Calculated properties

We ran HSE03 on a neutral S_{W} center (site 4 of 4) in ordered WSe1.25S0.75 (space group Cm) (24-atom cell) and found that its theoretical largest energy gap near the Fermi level is 0.386 eV and its theoretical highest occupied to lowest unoccupied eigenvalue gap is 0.143 eV.
Experiment gives undoped N4Si3 (amorphous) a band gap of 5.0 eV (approximate value). We ran HSE06 on a C_{N} center in willemite-II N4Si3 (space group I-43d) (1 in 16) (remark: doubtful) and found that its theoretical largest energy gap near the Fermi level is 2.424 eV.
When Ge5Si9 (space group Imm2) is calculated with revTPSS, the theoretical largest energy gap near the Fermi level is 0.257 eV and the theoretical highest occupied to lowest unoccupied eigenvalue gap is 0.257 eV.
When a Ge_{Si} center (site 2 of 2) in HfO8Si2Zr (space group I-4m2) (1 in 8) is calculated with r²SCAN, the theoretical largest energy gap near the Fermi level is 5.291 eV and the theoretical highest occupied to lowest unoccupied eigenvalue gap is 5.291 eV.